Computed values

DFT-LDA run on Ti2NiCu (P4/mmm) finished: DOS within ~0.2 eV of E_F = 1.405 states/eV per atom, ⟨v_F⟩ = 2.338 10⁵ m/s
DFT (PBEsol) run on Ga₂In₂AsSb₃ (Imm2), at p = 0.5 GPa finished: DOS within ~0.2 eV of E_F = 0.474 states/eV per atom
DFT (PBEsol) run on Ga₂V (P6₄22) finished: DOS within ~0.2 eV of E_F = 0.869 states/eV per atom
revPBE run on Pd₄GeSi (P-6m2), at p = 1.5 GPa finished: DOS within ~0.2 eV of E_F = 0.501 states/eV per atom
optB88-vdW run on Nb₂HfCN₂ (P3m1) finished: DOS within ~0.2 eV of E_F = 0.419 states/eV per atom
LAK run on D022 Pd₃Ta finished: DOS within ~0.2 eV of E_F = 0.321 states/eV per atom, ⟨v_F⟩ = 5.856 10⁵ m/s
optB86b-vdW run on Ni (Fm-3m) finished: DOS within ~0.2 eV of E_F = 1.693 states/eV per atom, ⟨v_F⟩ = 2.767 10⁵ m/s, spin polarization around the Fermi energy = -79.52 %, G_VRH = 98.73 GPa, Hill Young's modulus E_H = 256.3 GPa, C11 = 293.7 GPa; vs lab value: shear modulus 80 GPa, Young's modulus 207 GPa (bulk), C11 246.5 GPa (single crystal, 293 K, adiabatic)
DFT (r2SCAN) run on Cd₃Nb₂As₄ (P-43m) finished: DOS within ~0.2 eV of E_F = 0.667 states/eV per atom
DFT (r2SCAN) run on PbHgO₃ (R32), (0001)-plane biaxial strain: -2% (remark: doubtful) finished: DOS within ~0.2 eV of E_F = 0.098 states/eV per atom
LDA (VWN) run on PdAl4 (Ccce) (remark: doubtful) finished: DOS within ~0.2 eV of E_F = 0.370 states/eV per atom
DFT (PBE) run on SnPbGeTe₄, freestanding sheet, -0.8% equibiaxial in-plane strain finished: DOS within ~0.2 eV of E_F = 0.527 states/eV per atom
DFT-LDA run on Co₆WTa (P-6m2), +1.5% (0001) biaxial strain, out-of-plane dimension fixed finished: DOS within ~0.2 eV of E_F = 0.970 states/eV per atom, energy relative to the unstrained structure = 10.98 meV per atom, direction-averaged in-plane stress σ_ip (positive for tension) = 10.26 GPa
DFT (PBE) run on Pb₄PtRh (I422), sheared by +2.25% between the [001] and [110] axes finished: DOS within ~0.2 eV of E_F = 0.570 states/eV per atom, energy relative to the unstrained structure = 0.586 meV per atom, shearing stress = 0.376 GPa
DFT (PBE) run on Li2AuBi (F-43m) finished: DOS within ~0.2 eV of E_F = 0.132 states/eV per atom
LDA (VWN) run on Nb₄Ru (I4/mmm), at p = 3 GPa finished: DOS within ~0.2 eV of E_F = 1.093 states/eV per atom
DFT (PBE) run on CuIr (P-6m2), +2.25% (0001) biaxial strain, out-of-plane dimension fixed finished: DOS within ~0.2 eV of E_F = 1.354 states/eV per atom, ⟨v_F⟩ = 2.691 10⁵ m/s, energy relative to the unstrained structure = 21.92 meV per atom
DFT (PBEsol) run on Co₂P (Fm-3m), (001)-plane biaxial strain: +0.75% finished: DOS within ~0.2 eV of E_F = 0.528 states/eV per atom, ⟨v_F⟩ = 4.845 10⁵ m/s, energy relative to the unstrained structure = 2.014 meV per atom, direction-averaged in-plane stress σ_ip (positive for tension) = 3.819 GPa
LDA (VWN) run on Ga₂AsBi (P-4m2) finished: DOS within ~0.2 eV of E_F = 0.426 states/eV per atom, ⟨v_F⟩ = 9.497 10⁵ m/s
PBE+rVV10L run on In₂NS (R-3m) finished: DOS within ~0.2 eV of E_F = 0.247 states/eV per atom, ⟨v_F⟩ = 9.190 10⁵ m/s
DFT (PBEsol) run on TaTe2, sheet finished: DOS within ~0.2 eV of E_F = 1.003 states/eV per atom, average in-plane Young's modulus of the sheet = 67.44 N/m
DFT (PBE) run on MoW (Cmmm), (010)-plane biaxial strain: +1% finished: DOS within ~0.2 eV of E_F = 0.547 states/eV per atom, ⟨v_F⟩ = 7.555 10⁵ m/s, energy relative to the unstrained structure = 4.248 meV per atom, direction-averaged in-plane stress σ_ip (positive for tension) = 4.451 GPa
DFT (r2SCAN) run on famatinite-type Cu₃AsSe₄, (001)-plane biaxial strain: -1% finished: DOS within ~0.2 eV of E_F = 0.247 states/eV per atom, energy relative to the unstrained structure = 1.098 meV per atom, direction-averaged in-plane stress σ_ip (positive for tension) = -0.779 GPa
revPBE run on Nb2MoWS8, sheet finished: DOS within ~0.2 eV of E_F = 0.465 states/eV per atom
DFT (r2SCAN) run on PdPtGeSi (Pmc2₁) finished: DOS within ~0.2 eV of E_F = 0.235 states/eV per atom